r²SCAN gives an interstitial B atom at the TiN(111)/Al₃Sc(111) coincidence interface with Ti termination on the TiN side (most stable site, one solute atom per 0.87 nm², matched at 1:4 surface cells, rotated by 0°, TiN strained by -3.4% and -3.4%) (remark: an idealized interface, with no sites tried inside the TiN) a shortest B-Al distance from the solute of 2.06 Å, a shortest B-Ti distance from the solute of 2.16 Å, a shortest B-Sc distance from the solute of 2.17 Å, a shortest B-N distance from the solute of 2.64 Å, a Hirshfeld magnetic moment of the B solute of 0.00 μ_B and a boron solute atomic volume from Voronoi analysis of 9.7 Å3.
r²SCAN predicts that RuAl(110)/TiN(111) CSL heterointerface (Ti-terminated TiN) with interstitial B (most stable site, one solute atom per 1.64 nm², matched at 13:21 surface cells, rotated by 11.3°, TiN strained by 1.7% and -1.2%) (remark: an idealized interface, with no sites tried inside the TiN) has a shortest B-Al distance from the solute of 2.05 Å, a shortest B-Ru distance from the solute of 2.09 Å, a shortest B-Ti distance from the solute of 2.19 Å, a Bader charge on the B solute atom of -1.79 e, a Hirshfeld magnetic moment of the B solute of 0.00 μ_B and a boron solute atomic volume from Voronoi analysis of 9.5 Å3.